First-principles data

We ran PET-MAD-S 1.6 (machine-learned potential) on ordered Sr<sub>0.5</sub>Ca<sub>0.5</sub>S (P4/mmm) (+1.5% biaxial strain parallel to (001)) and found that its energy difference ΔE with respect to the unstrained lattice is 4.677 meV per atom and its average in-plane stress (σ<sub>xx</sub> + σ<sub>yy</sub>)/2 (tensile > 0) is 1.887 GPa.

When Ac<sub>2</sub>YTl<sub>3</sub>Te<sub>6</sub> (C2/m) (+1% biaxial strain parallel to (010)) is calculated with r2SCAN, the energy difference ΔE with respect to the unstrained lattice is 1.348 meV per atom and the average in-plane stress (σ<sub>xx</sub> + σ<sub>yy</sub>)/2 (tensile > 0) is 0.547 GPa.

We ran PET-MAD-S 1.6 (machine-learned potential) on MgCd<sub>2</sub>S<sub>3</sub> (P-3m1) (+4.5% biaxial strain parallel to (0001)) and found that its energy difference ΔE with respect to the unstrained lattice is 32.76 meV per atom and its average in-plane stress (σ<sub>xx</sub> + σ<sub>yy</sub>)/2 (tensile > 0) is 5.707 GPa.

When akimotoite (MgSiO3) (R-3) (+1.5% uniaxial strain along [1-100]) is calculated with r2SCAN, the energy difference ΔE with respect to the unstrained lattice is 2.337 meV per atom and the uniaxial stress (tension positive) is 5.665 GPa.

When NaIn2I3 (Immm) (-1.5% biaxial strain in the (010) plane) is calculated with MACE-MPA-0 (machine-learned potential), the energy difference ΔE with respect to the unstrained lattice is 2.309 meV per atom and the average in-plane stress (σ<sub>xx</sub> + σ<sub>yy</sub>)/2 (tensile > 0) is -0.627 GPa.

We ran HSE06+D3(BJ) on ordered TiPtS<sub>1.5</sub>Se<sub>2.5</sub> (Pm) (under uniaxial strain of +2.25% in the [001] direction, other dimensions fixed) and found that its energy difference ΔE with respect to the unstrained lattice is 1.245 meV per atom and its uniaxial stress (tension positive) is 0.946 GPa.

We ran MACE-MPA-0 (machine-learned potential) on VAu<sub>4</sub> (I4/mmm) (-1.5% biaxial strain parallel to (001)) and found that its energy difference ΔE with respect to the unstrained lattice is 3.231 meV per atom and its average in-plane stress (σ<sub>xx</sub> + σ<sub>yy</sub>)/2 (tensile > 0) is -2.135 GPa.

When palladinite (PdO) (uniaxial strain ∥ [001]: +3%) is calculated with optB86b-vdW, the energy difference ΔE with respect to the unstrained lattice is 6.086 meV per atom and the uniaxial stress (tension positive) is 5.327 GPa.

We ran SevenNet-l3i5 (machine-learned potential) on ordered Ga<sub>0.25</sub>Al<sub>0.75</sub>Sb<sub>0.75</sub>As<sub>0.25</sub> (Pmm2) (-1.5% biaxial strain parallel to (100)) and found that its energy difference ΔE with respect to the unstrained lattice is 3.467 meV per atom and its average in-plane stress (σ<sub>xx</sub> + σ<sub>yy</sub>)/2 (tensile > 0) is -1.299 GPa.

We ran PBEsol+D3 on CaMgSe<sub>2</sub> (P4/mmm) (-0.5% biaxial strain parallel to (100)) and found that its energy difference ΔE with respect to the unstrained lattice is 0.451 meV per atom and its average in-plane stress (σ<sub>xx</sub> + σ<sub>yy</sub>)/2 (tensile > 0) is -0.632 GPa.

When ordered ZnS<sub>0.5</sub>Se<sub>0.5</sub> (P-4m2) (+2.4% biaxial strain parallel to (001), zero out-of-plane strain) is calculated with LAK, the energy difference ΔE with respect to the unstrained lattice is 10.12 meV per atom and the average in-plane stress (σ<sub>xx</sub> + σ<sub>yy</sub>)/2 (tensile > 0) is 3.101 GPa.

We ran r2SCAN+D3(BJ) on SbSeCl (C2/m) (+1% biaxial strain in the (100) plane) and found that its energy difference ΔE with respect to the unstrained lattice is 0.769 meV per atom and its average in-plane stress (σ<sub>xx</sub> + σ<sub>yy</sub>)/2 (tensile > 0) is 0.453 GPa.